Computed values

With ωB97M-V/SMD//B3LYP-D4, we obtain for the second transition structure along the aqueous reaction pathway for water-induced Si–O scission in SiO2 modeled as a SiF3-OSi(OH)3 cluster (4 further explicit waters, in pure water, associative path; at this point: H transfer) a Si-O Wiberg bond order (bond to the leaving group) of 0.68, an intrinsic atomic orbital charge on the central Si of 2.03 e and an intrinsic atomic orbital charge on the leaving O of -1.03 e. With HSE06 + one-dimensional multiphonon theory, we obtain for a vacancy–titanium defect pair (V_N–Ti_Si) in beta-trisilicon tetranitride [P63/m] (on the N site with 3 Si neighbours at a mean 1.73 Å, net spin 0 μB at charge +1 and 1 μB at charge 0) (remark: depends on where the coupling is taken; such values missed their lab check badly, and real capture can be far faster) a direct multiphonon capture cross-section at 300 K (hole capture at charge 0) of 2e-18 cm², a direct multiphonon capture cross-section at 150 K (hole capture at charge 0) of 1.6e-18 cm², a direct multiphonon capture cross-section at 450 K (hole capture at charge 0) of 3.5e-18 cm², a direct multiphonon capture coefficient at 300 K (hole capture at charge 0) of 2.3e-11 cm³/s and an activation energy of the capture cross-section near 300 K (hole capture at charge 0) of 0.02 eV. Calculations on a vacancy–yttrium defect pair (V_Al–Y_Al) in aluminium nitride (AlN) (charge 0, spin 3/2, about Cs symmetry, nucleus: N with 3 Al at 1.87 to 1.89 Å, with the most spin, mean of 2 alike) with DD-PBE0 on HSE06 geometries yield an isotropic ¹⁴N hyperfine coupling a of 9.46 MHz, an axial ¹⁴N hyperfine coupling b (A∥ = a + 2b) of 12.3 MHz, a quadrupole coupling eQVzz/h of ¹⁴N of 5.43 MHz and a net spin on the atom (in its Voronoi cell) of 0.821 electrons. Calculations on Si3H8 adsorbed on Si-terminated C54-TiSi2(111) precovered with 10.3 CH3 per nm² (1.36 nm² cell) with RPBE//rev-vdW-DF2 (remark: the same calculation in rev-vdW-DF2 missed its lab check on clean surfaces; the surface itself rearranges; it may split as it lands; an adsorbed state may be short-lived; the layer has a lower arrangement that the search missed; may include a further rebuilding of the surface; it binds differently on the clean surface) yield a change in adsorption energy from the clean surface (positive if weaker) of -0.18 eV. With HSE06 on r2SCAN+rVV10 geometries, we obtain for non-ferroelectric orthorhombic Hf0.5Zr0.5O2 with Pbcn symmetry (clamped to the polar phase's (101) plane at +3% biaxial strain, in its own lowest orientation, one quasi-random Hf16Zr16O64 cell) (remark: not checked against measurements) an energy relative to the polar Pca21 film of -34.0 meV per formula unit. With HSE06 + one-dimensional multiphonon theory, we obtain for a vacancy–carbon defect pair (V_O–C_O) in α-quartz silicon(IV) oxide (net spin 0 μB at charge +2 and 1 μB at charge +1) (remark: an unsure charge correction; the repulsion is overstated; such values missed their lab check badly, and real capture can be far faster) a direct multiphonon capture cross-section at 300 K (hole capture at charge +1) of 1.7e-24 cm², a direct multiphonon capture cross-section at 450 K (hole capture at charge +1) of 3.2e-23 cm² and a direct multiphonon capture coefficient at 300 K (hole capture at charge +1) of 9.8e-18 cm³/s. Calculations on an Al vacancy with added 3 H near the interface of amorphous Al2O3 on amorphous InGaZnO4 (1.8 Å into the amorphous Al2O3 from interface 1) with HSE06 (remark: one site in one model; not checked against measurements) yield a binding energy (positive if bound) relative to 3 separate atoms of interstitial H 5.2 Å into the amorphous Al2O3 (Fermi level at the VBM of amorphous InGaZnO4) of -0.14 eV. Calculations on the vapor-phase exchange reaction [Sn(N(CH3)2)4] + BH3 → [SnH(N(CH3)2)3] + BH2N(CH3)2 with ωB97X-D3(BJ) yield an activation entropy at 298 K and 1 bar (from separated reactants, singlet path) of -154.2 J/(mol K) and a zero-point contribution to the activation enthalpy (from separated reactants, singlet path) of 13.9 kJ/mol. Calculations on O bound to the Si vacancy in cubic nickel disilicide (NiSi2) [Fm-3m] with r2SCAN (remark: not checked against measurements) yield a log10 of the vacancies per host atom needed to trap half of the O (100 °C) of -3.9, a log10 of the vacancies per host atom needed to trap half of the O (400 °C) of -2.4 and a log10 of the vacancies per host atom needed to trap half of the O (800 °C) of -1.7. Calculations on the band of the Hf-N stretch of N bonded to two C and Hf (mixed with the torsion of CH3 bonded to N; one mode per cell) at the reacting site after the step SiMe2(NMe2)2 → SiMe2(NMe2)* + NMe2* on clean (-111) facet of m-HfO2 (1.3 nm² cell) with PBEsol (remark: the product may have lower forms) yield a mean length of the stretching bonds of 2.080 Å. With r2SCAN+rVV10//rev-vdW-DF2, we obtain for N2O on the (111) surface of iridium precovered with 7.8 CO species per nm² (1.03 nm² cell) (remark: the same calculation in rev-vdW-DF2 missed its lab check on clean surfaces; the layer rearranges into a higher form than its reference, and a lower one may exist) an adsorption energy (negative if bound) of -0.42 eV and a change in adsorption energy from the clean surface (positive if weaker) of 0.32 eV. With r2SCAN+rVV10, we obtain for a free-standing (101) slab of polar orthorhombic (Pca21) ZrO2 with 5 cation layers (polar axis c, bare) (remark: not checked against measurements; it may have no barrier to the lower form; only metastable) an effective coordination number in cation layer 1 (counted from the polarization's positive face) of 4.5, an effective coordination number in cation layer 2 (counted from the polarization's positive face) of 6.7, an effective coordination number in cation layer 3 (counted from the polarization's positive face) of 6.7, an effective coordination number in cation layer 4 (counted from the polarization's positive face) of 6.5 and an effective coordination number in cation layer 5 (counted from the polarization's positive face) of 4.9. With RPBE on r2SCAN geometries, we obtain for zinc diffusion via vacancies in trigonal tungsten hemicarbide (W2C) [P-31m] (on W's site, paired with a vacancy of W) (remark: not checked against measurements) a solute-vacancy binding energy (positive if they attract) of 0.16 eV. Calculations on Au diffusion along the Σ11 (113)[1-10] symmetric tilt grain boundary in fcc Cu with RPBE (remark: the same calculation in r2SCAN missed its lab check) yield an activation energy including any defect formation (along [1-10]) of 1.14 eV, an activation energy including any defect formation (along [33-2]) of 1.57 eV, an activation energy in the easiest direction minus the bulk's of -0.43 eV and an activation energy in the easiest direction minus the bulk's, plus the segregation energy of -0.63 eV. With r2SCAN molecular dynamics, we obtain for a primary As recoil in cubic aluminium arsenide (AlAs) [F-43m] (bonded to 4 Al, 144-atom cell at 0 K, kicked about 3° off [100], 52° from pointing at a bonded neighbour, on a line that passes 1.9 Å from the Al atom 4.3 Å ahead, one trajectory after a recoil of 13.1 eV) a distance of the struck atom from its site (at 62.31 fs) of 2.61 Å, a distance of the struck atom from its site (at 89.66 fs) of 3.20 Å, a distance of the struck atom from its site (at 133.49 fs) of 3.53 Å, a distance of the struck atom from its site (at 201.67 fs) of 3.52 Å and a distance of the struck atom from its site (at 303.93 fs) of 3.17 Å. With PBEsol, we obtain for Zn substituting for Sc at the Σ5 (310)[001] symmetric tilt grain boundary in L1_2-Al3Sc (one solute atom per 1.06 nm²) (remark: not checked against measurements) a Rice-Wang change in the work of separation per solute atom (negative if embrittling) (solute at its most stable site on either fracture surface) of -0.56 eV. With r2SCAN-D4/SMD//B3LYP-D4, we obtain for the aqueous cleavage of the In-O bond of In(OH)2(H2O)-OIn(OH)2(H2O) (a cluster model of In2O3) by HF2⁻ (3 further explicit waters, etchant at 1 mol/L, a path on which the metal first binds the new group) (remark: this method missed its lab check; includes the metal's uptake of water; the metal may hold too few waters; forms with a further bridge, which can be much lower, were left out) a Gibbs energy of the reactant complex relative to the separated reactants (25 °C) of -77.6 kJ/mol, a Gibbs energy of the first transition state relative to the separated reactants (In-F forms and In-O breaks, 25 °C) of -48.1 kJ/mol and a Gibbs energy of the first intermediate relative to the separated reactants (with the bond whole and a new group other than water on the metal, 25 °C) of -95.1 kJ/mol. With rev-vdW-DF2 on r2SCAN+rVV10 geometries, we obtain for the reaction W-O + H2 → W-H + H-O of one molecule with one W-O bond in amorphous WO3 network (at one 1.69 Å bond picked as typical, with the attacked W bonded to 5 O, and the leaving O to 1 W) (remark: the same calculation in r2SCAN+rVV10 missed its lab check on reaction energies; a learned potential made the glass; its cells are open ones, with large voids; the search is unsure in glasses with a metal; reducing the cations instead may be far more favourable; the attacked bond doesn't fully break) a reaction energy (from the free gas and the empty glass, negative if favourable) of 0.95 eV. Calculations on the initial complex of PtF6 with TiCl4 on the gas-phase ligand-exchange pathway to PtClF5 + TiCl3F (triplet) with PBE0-D3(BJ)//ωB97X-D3(BJ) (remark: not checked against measurements; strong spin-orbit coupling is left out) yield an enthalpy at 298 K relative to the separated reactants of -129.9 kJ/mol. With HSE06, we obtain for a fluorine interstitial defect (F_i) in cubic diindium trioxide (net spin 1 μB at charge 0 and 0 μB at charge -1) (remark: one vibration describes it poorly; from an extrapolated curve; such barriers missed their lab check, and real ones can be far lower) a Marcus capture barrier (electron capture at charge 0) of 0.00 eV. Calculations on F on C's site next to Ge on Si's site in 4H-SiC [P63mc] (4H polytype, charge -1, on the C site with 4 Si at 1.88 to 1.90 Å and the Si site with 4 C at 1.88 to 1.89 Å, atom: F with 1 Si at 1.64 Å, part of the defect) with HSE06 ΔSCF on r2SCAN geometries (remark: such values missed their lab check, which had only other elements) yield a core-level F 1s binding-energy shift (relative to F on C's site at charge +1) of -1.85 eV. Calculations on oxygen diffusion along the CSL heterointerface of Ru(0001) and Ti-terminated TiN(111) (matched at 16:13 surface cells, rotated by 13.9°, TiN strained by 0.3% and 0.3%) with RPBE (remark: the same calculation in r2SCAN missed its lab check; an idealized interface) yield a migration barrier of the interstitial O (along [2-1-10]) of 1.50 eV and a migration barrier of the interstitial O (along [01-10]) of 1.50 eV. With r2SCAN, we obtain for a Ga atom (bonded to 5 O; 3.33 Å from the defect) at an O vacancy (charge +2; the missing O was bonded to 2 In and 1 Ga; nearest metals In at 2.1 Å, Ga at 2.2 Å, In at 2.5 Å, In at 2.9 Å and In at 3.1 Å) in amorphous In-Ga-O with In:Ga = 1:2 (remark: not checked against measurements; a learned potential made the glass; includes a lasting rearrangement of the glass; without the cell's charged background, about 0.2 eV higher per unit of positive charge; with the core hole its sign may differ) an initial-state Ga 1s binding-energy shift (relative to its element's mean in the defect-free film) of 0.33 eV and an initial-state Ga 1s binding-energy shift (relative to the same atom without the defect) of 0.32 eV. With DD-PBE0 on HSE06 geometries, we obtain for a sodium–gallium defect pair (Na_Mg–Ga_Mg) in magnesium monoxide (MgO) (charge -1, spin 1/2, about C2v symmetry) (remark: this charge is never the stable one) a net spin on all the Ga atoms of 0.41 electrons, a net spin on all the Mg atoms of 0.08 electrons, a net spin on all the Na atoms of 0.00 electrons and a net spin on all the O atoms of 0.51 electrons. With r2SCAN, we obtain for the Si adatom on Pd-terminated Fe2P-type Pd2Si(11-20) (ideal cut, lowest-energy termination) (remark: not checked against measurements; a lower path may exist; no saddle was resolved above the path's highest minimum; the saddle point is unconfirmed; this ideal face wouldn't be stable in equilibrium; the crystal distorts easily, so it may depend on the cell) a magnitude of the saddle's imaginary frequency (across [001]) of 0.5 THz. Calculations on the reaction Ni(CH2CHCH2)(Cp)* → Ni(cyclo[CCHCHCHCH])(CH2CHCH2)* + H* on Ni/Si-terminated NiSi(111) precovered with 1.9 (Cp) per nm² (1.54 nm² cell) with r2SCAN+rVV10//rev-vdW-DF2 (remark: the same calculation in rev-vdW-DF2 missed its lab check on clean surfaces' barriers; the clean surface's cell may differ in width; it binds differently on the clean surface) yield an energy of the transition state less that on the clean surface, both relative to the gas of 0.10 eV. Calculations on a Ga atom (bonded to 4 O; 3.18 Å from the defect) at interstitial H (charge -1; as a hydroxyl; nearest metals Ga at 2.4 Å, Ga at 2.5 Å, Ga at 2.7 Å, Ga at 2.9 Å and Ga at 3.2 Å) in amorphous form of Ga2O3 with HSE06 on r2SCAN geometries (remark: such values missed their lab check; a learned potential made the glass; metals trap two of the electrons; includes a lasting rearrangement of the glass; the sign means little, as η is near 1) yield a quadrupole coupling C_Q of ⁷¹Ga of 8.5 MHz. With RPBE//r2SCAN+rVV10, we obtain for the reaction Hf* + 4 F* + 2 SiH4(g) → Hf vacancy + HfH2F2(g) + 2 SiH3F(g) at a top Hf atom (originally bonded to 6 F; already out on the surface, 6.3 Å from its lattice site) on fluorinated m-HfO2(-111) with 18.3 F/nm² (in a rebuilt form of the surface, 1.31 nm² cell) (remark: r2SCAN+rVV10 missed its lab check on which materials etch; the surface has many rebuilt forms, and lower ones may exist; the surface is metastable, as it has a lower form) an overall reaction energy per atom removed of 3.12 eV. With rev-vdW-DF2, we obtain for the Cl-on-Se substitutional defect in unsupported monolayer 2H-WSe2 subjected to 2% equibiaxial compression (remark: not checked against measurements) a formation energy when neutral (from Cl2 gas and solid Se) of 0.97 eV. Calculations on the reactant complex of the gas-phase protolysis AlH(CH3)2 + (CH3)2NNH2 → AlH(CH3N(CH3)NH)(CH3) + CH4 (singlet) with ωB97X-D3(BJ) yield a H-C distance (bond that the reaction forms) of 2.90 Å and a H-C Mayer bond order (bond that the reaction forms) of 0.00. Calculations on interstitial oxygen near the interface between amorphous HfO2 and the underlying amorphous InGaZnO4 (0.8 Å into the amorphous InGaZnO4 from interface 2, bonded to 1 Hf + 1 In + 1 O at charge +1, bonded to 1 Ga + 2 Hf at charge -2) with HSE06 (remark: one site in one model; a metastable level; the glass itself may hold the carrier; includes a wider rearrangement of the stack; the defect moves or rebonds away from this site; not converged with the cell's size; its depth differs with its charge; this method missed its lab check; includes rebonding) yield a vertical level above valence band of amorphous InGaZnO4 (charge -1 to -2) of 3.60 eV, a relaxation energy after the vertical transition (charge -1 to -2) of 1.90 eV and a mass-weighted displacement ΔQ between the charge states (-1/-2) of 24.6 amu^½ Å. With r2SCAN, we obtain for Si migration by the vacancy mechanism in Mo2C [Pbcn] (on Mo's site, paired with a vacancy of Mo, axes a < c < b, rich limits set by the pure elements or spontaneous vacancies, ignoring other compounds) (remark: this method missed its lab check; diffusion in real samples may be far faster) an activation energy of diffusion with equilibrium vacancies (Mo-rich) of 4.69 eV and an activation energy of diffusion with equilibrium vacancies (C-rich) of 4.44 eV.